First-principles data

With r2SCAN, we obtain for In2Ga3Al2P7 in #160 (uniaxial [1-100] strain of +0.75%) a directionally averaged hole effective mass (harmonic mean) of 0.328 m0, an energy relative to the unstrained structure of 0.461 meV per atom and a longitudinal stress in uniaxial tension (+) or compression (−) of 0.932 GPa.
Calculations on Y4AsSb3 in #65 with LDA (remark: doubtful: it includes the strain energy of another functional's geometry) yield an E_form of -1.3 eV per atom.
Experiment gives unstrained WO3 (P21/c) an electron mass of 0.9 m_e (298 K, approximate value). With r2SCAN, we obtain for WO3 in #129 (shear strain of +2.25% between the [100] and [001] directions) (remark: doubtful) an electron effective mass of 0.27 m0.
With r2SCAN, we obtain for Pu2Rh2In in #127 (uniaxial [100] strain of +2.4%) a net magnetic moment μ of 2.0 μ_B/atom.
Calculations on LuVNO in #123 ((001)-plane biaxial strain: +3%) with HSE06 yield a mean atomic volume of 12 Å³/atom.
With rVV10, we obtain for C5H16N2O10P2 in P-1 (at 2 GPa) a maximum distance from O to its first-shell neighbors of 1.668 Å and a relative volume variation of -5.753 %.
Calculations on Ag2NiSn in #156 with PBEsol (remark: doubtful) yield a Fermi velocity averaged over the Fermi surface of 5.766 10⁵ m/s.
Calculations on Cu6SiO8 in #216 with SevenNet-0 (machine-learned potential) yield an elastic modulus C11 of -1.68 GPa, an elastic modulus C12 of 33.01 GPa and an elastic modulus C44 of -5.76 GPa.
Calculations on NaMnAs in #129 (at a pressure of 4.5 GPa) with PBEsol yield a B_0 of 78 GPa.
With PBEsol, we obtain for Hg3ZnS2Se2 in Cmm2 (-2% uniaxial strain along [100]) a calculated energy band gap of 0.0 eV.
Calculations on TlTaF6 in R-3m with HSE06+BSE yield an optical transition energy (median) of 8.041 eV.
With PBEsol, we obtain for In4BiAs2Sb in #115 a mean atomic volume of 32 Å³/atom.
With mBEEF, we obtain for TaMoCo in #156 a net magnetic moment μ of 0.5 μ_B/atom.
In the lab, CaSiF6 (tetragonal) shows a formation enthalpy of -2824 kJ/mol (298.15 K). With RPA@r2SCAN, we obtain for CaSiF6 in #148 an E_form of -3.7 eV per atom.
Calculations on cubic CaTiO3 in Pm-3m with PBEsol yield an energy relative to the Pnma phase of 67.67 meV per atom.
With PBEsol, we obtain for FePt3Ni8 in #10 ((100)-plane biaxial strain: -1.5%) a maximum distance from Pt to its first-shell neighbors of 2.580 Å and a perpendicular strain ε_⊥ along the (100) normal of 1.552 %.
With PBEsol, we obtain for Ba4Au2BiP in #47 a polycrystalline shear modulus in the Voigt-Reuss-Hill approximation of 21.28 GPa, a Young's modulus (Voigt–Reuss–Hill average) of 54.03 GPa, a ν_VRH of 0.269, a polycrystalline longitudinal sound velocity of 2.938 km/s, a speed of sound (shear waves, polycrystal) of 1.651 km/s and a θ_D^el of 173.3 K.
Calculations on CsTiSe2 in C2/c with LAK yield a largest atomic spin magnetic moment of 0.889 μ_B.
Calculations on HgInAsSe in R3m with PBEsol yield a lattice parameter a of 4.321 Å, a c of 21.23 Å, a volumetric mass density of 6.810 g/cm³, a mean nearest-neighbour distance of 2.604 Å, a shortest Se–X distance (X in the first shell) of 2.632 Å and a maximum distance from Se to its first-shell neighbors of 2.704 Å.
With r2SCAN, we obtain for Cd3Be2Se4Te in R3m (+3% uniaxial strain along [0001], other dimensions held) a calculated energy band gap of 0.3 eV.
With r2SCAN, we obtain for Sr2YTaO6 in P21/c (remark: doubtful) a directionally averaged hole effective mass (harmonic mean) of 3.522 m0.
Calculations on TiBi2FeO6 in #148 ((0001)-plane biaxial strain: -1.5%) with PBEsol yield a density of states within about 0.2 eV of the Fermi energy of 0.435 states/eV per atom, a spin polarization near the Fermi level of -99.21 %, a largest atomic spin magnetic moment of 3.572 μ_B, an energy relative to the unstrained structure of 5.033 meV per atom and an average of the two in-plane principal stresses (tension taken as positive) of -4.059 GPa.
With MACE-MPA-0 (machine-learned potential), we obtain for Zr2CuAu3 in P4mm a B_0 of 139 GPa.
Calculations on CdZn2HgTe4 in #82 with r2SCAN yield a directionally averaged hole effective mass (harmonic mean) of 0.168 m0.
With MACE-MPA-0 (machine-learned potential), we obtain for RuCoNi2Si8 in #166 (uniaxial ε_[1-100] = -3%, ε_⊥ = 0) an energy relative to the unstrained structure of 9.031 meV per atom and a longitudinal stress in uniaxial tension (+) or compression (−) of -7.314 GPa.
With rev-vdW-DF2, we obtain for Sb2Ga2Se3Te3 in #160 a volumetric mass density of 6.147 g/cm³, a mean nearest-neighbour distance of 2.825 Å, a lattice parameter a of 4.031 Å, a c of 57.74 Å and an average distance from the Ga site to its 6 nearest neighbors of 2.765 Å.
Calculations on TiCoCu4 in F-43m with PBEsol+DMFT yield a largest local d moment surviving at long times in the paramagnet of 0.646 μ_B, a maximum equal-time d-shell moment of 1.676 μ_B and a quasiparticle mass enhancement of 1.588.
With LDA, we obtain for Mn6SSe4Te in P3m1 (on the lattice of Zn6SSe4Te) a density of states within about 0.4 eV of the Fermi energy of 0.880 states/eV per atom, a spin polarization near the Fermi level of -48.96 % and a largest atomic spin magnetic moment of 4.456 μ_B.
Calculations on Co2AgNi in #123 with RPA@PBEsol (remark: doubtful: it includes the strain energy of another functional's geometry) yield an E_form of 0.3 eV per atom.
Calculations on Mg2Pb5S5Se2 in Cm with SevenNet-l3i5 (machine-learned potential) yield an E_form of -0.8 eV per atom.
Calculations on NaAc2RuSe6 in #225 with MS1 (remark: not the ground state) yield an E_form of -1.0 eV per atom.
With PBEsol, we obtain for Sc5SeTe4 in R-3m (remark: without LO-TO splitting) a highest Γ-point phonon frequency of 243 cm^-1.